Within PBEsol, AuInS2 (P-4m2, no. 115) is found to have a lowest ω_opt(Γ) (< 0 if imaginary) of -31.82 cm^-1.